DFT results

In in Im-3m by DFT (LDA) → density of states within about 0.4 eV of the Fermi energy 0.456 states/eV per atom, c11 42.48 GPa, c12 48.31 GPa, c44 7.47 GPa
ordered Mg0.5Hg0.5S in P-4m2, #115, Zn_Hg, 1/8 substitution by r2SCAN+SOC (remark: doubtful: it includes the strain energy of another functional's geometry) → energy of substitution -1.44 eV
PtPd2Bi3 (11-20) in R-3c, #167, 3.7-Å-thick slab by DFT (PBEsol) → work function φ 4.69 eV
ZnSiPAs (11-20) in R3m, #160, 5.8-Å-thick slab by DFT (PBEsol) (remark: doubtful: it includes the strain energy of another functional's geometry) → surface formation energy 0.53 J m⁻²
β-trisilicon tetranitride (0001), 4.4-Å-thick slab by DFT (PBE) → average distance from each atom to its closest neighbor 1.681 angstrom, slab thickness d between the centres of the outermost atoms 3.626 angstrom, shortest nearest-neighbor distance 1.623 angstrom
IrMoO5 (010) in Amm2, #38, 5.9-Å-thick slab by DFT (PBE) → average distance from each atom to its closest neighbor 1.892 angstrom, slab thickness d between the centres of the outermost atoms 4.865 angstrom, shortest nearest-neighbor distance 1.826 angstrom
lead hafnium oxide (PbHfO3) in Pnma, #62, (001) face, 5.8-Å-thick slab by DFT (LDA) (remark: doubtful: it includes the strain energy of another functional's geometry) → surface formation energy 1.09 J m⁻²
Li2CuAlAs2 in R3m, #160 by DFT (PBEsol) → ΔHf -0.43 eV/atom
β-gallium monoselenide in P6_3/mmc, #194, free-standing 2D crystal, 3 monolayers by r2SCAN+D3(BJ) → EA 3.71 eV [experiment: GaSe (phase not stated): electron affinity = 3.35 eV]
indium monoantimonide-I (110), 13.7-Å-thick slab by MACE-MPA-0+D3(BJ) (machine-learned potential) → surface formation energy 0.58 J m⁻²
MnP-type iridium monosilicide (100) in Pnma, #62, 11.1-Å-thick slab by PET-MAD-S 1.6 (machine-learned potential) → surface formation energy 2.63 J m⁻²
NaCu2 in Fd-3m, Li substituting for Cu, 1 in 16 by AM05 → density of states within about 0.4 eV of the Fermi energy 0.277 states/eV per atom
HfZr2GeO8 in Pmmm, #47 by MACE-MPA-0 (machine-learned potential) → atomic volume 12.3 A^3/atom
mercury(II) selenide (HgSe) in P3_221, #154 by DFT (PBE) → lattice parameter a 4.488 angstrom, cell length c 9.958 angstrom, density ρ 8.018 g/cm³, average distance from each atom to its closest neighbor 2.541 angstrom, shortest nearest-neighbor distance 2.541 angstrom [experiment: HgSe (tiemannite, F-43m): density = 8.239 g/cm³ (calculated from X-ray cell)]
RhAl3 (110) in P4/mmm, #123, 10.1-Å-thick slab by DFT (r2SCAN) → density of states within about 0.2 eV of the Fermi energy 0.559 states/eV per atom
Ge3As4 in P-43m, #215 by r2SCAN0 (remark: doubtful: the step to a band edge, which was taken from another method's bands, may not hold here) → theoretical Eg 1.49 eV
TiWCN in P3m1, #156 by DFT (LDA) → lattice parameter a 2.869 angstrom, cell length c 5.513 angstrom, density ρ 10.89 g/cm³, average distance from each atom to its closest neighbor 2.144 angstrom, shortest nearest-neighbor distance 2.130 angstrom
Cd4Se3S in P-43m by DFT (PBEsol) → isotropic shear modulus μ (Hill approximation) 15.63 GPa, E_Hill 42.80 GPa, mixing energy relative to CdSe and CdS in the F-43m structure 4.231 meV per atom, Poisson's ratio (Hill) 0.369, longitudinal sound velocity vl (polycrystalline) 3.716 km/s, polycrystalline transverse sound velocity 1.693 km/s
Pb3Si2GeCl18 in R32 by MACE-MPA-0+D3(BJ) (machine-learned potential) → atomic volume 31.2 A^3/atom
InGa2SbBi2 in P3m1, neutral Sb vacancy, 24-atom cell by LAK → density of states within about 0.4 eV of the Fermi energy 0.209 states/eV per atom
Ge2SeS, sheet by optB86b-vdW → ionization energy 4.50 eV
ordered Mg0.5Zn0.5O (11-20) in P3m1, #156, 6.6-Å-thick slab by DFT (r2SCAN) → EA 3.16 eV
silicon(IV) oxide (SiO2) in Pna2_1, #33, (100) face, 10.2-Å-thick slab by HSE06@PBE → EA 4.03 eV [experiment: SiO2 (phase not stated): electron affinity = 0.9 eV]
ordered WSe0.75Te1.25 in Pm, #6, Sb_Te (site 4 of 5), 20% Sb doping by PBE+D3(BJ) → lattice parameter a 6.125 angstrom, unit cell dimension b 3.361 angstrom, average of the 3 shortest interatomic distances from the doping site 2.783 angstrom, volumetric strain based on volume per atom -1.628 %
Zn6STe5 in P-4m2, #115, neutral V_Zn (site 2 of 3), 24-atom simulation cell by DFT (PBEsol) → theoretical max. energy gap near EF 0.994 eV, theoretical HOMO-LUMO gap 0.000 eV
vanadium(IV) sulfide (VS2) in P-3m1, #164, free-standing 2D crystal, 1L by DFT (LDA) → work function φ 5.65 eV
Hf3CN2 (10-10) in P6_322, #182, 4.7-Å-thick slab by DFT (PBEsol) → density of states within about 0.2 eV of the Fermi energy 0.699 states/eV per atom
In2PBr (100) in Pmn2_1, #31, 6.2-Å-thick slab by RPBE → EA 4.17 eV
Li2AuAlAs2 (11-20) in R3m, #160, 6.4-Å-thick slab by MACE-MPA-0 (machine-learned potential) → surface formation energy 0.31 J m⁻²
Ga4Al4P3As5 in Pm, neutral Ga vacancy (site 4 of 4), 32-atom cell by DFT (PBEsol) → avg. 1NN radial relaxation around the defect (+ outward, − inward) -0.170 angstrom, maximum host-atom displacement 0.294 angstrom
Ge3SSeTe (11-20) in P3m1, #156, 5.9-Å-thick slab by PBE0@PBE → EA 3.72 eV
W3Ag in Pm-3m, #221, neutral H_i, 32-atom simulation cell by DFT (PBEsol) → maximum host-atom displacement 0.052 angstrom